| crystal | symmetry | method | remark | formation enthalpy [eV per atom] | experiment |
|---|---|---|---|---|---|
| orthorhombic nickel boride NiB | #62 | r²SCAN+rVV10 | - | -0.25 | NiB (orthorhombic, Cmcm): formation enthalpy -46.4 kJ/mol (298 K) |
| monoclinic Ga₈N₃P₃Sb₂ | #8 | r²SCAN+rVV10 | doubtful: it includes the strain energy of another functional's geometry | -0.16 | - |
| Ba3RhC3N3 | P63/m | r2SCAN | - | -0.78 | - |
| orthorhombic cesium gold germanide Cs₃AuGe₄ | #59 | HSE06 | - | -0.27 | - |
| monoclinic cerium nickel aluminum silicide CeNiAl₃Si | #8 | r2SCAN | - | -0.53 | - |
| monoclinic Sc₂NiCu₆ intermetallic | #12 | HSE06 | doubtful: it includes the strain energy of another functional's geometry | -0.16 | - |
| Sn8As6SeS | Immm | SevenNet-0 (machine-learned potential) | - | -0.16 | - |
| orthorhombic Ta₂V₆Pd intermetallic | #71 | vdW-DF2 | doubtful: it includes the strain energy of another functional's geometry | -0.02 | - |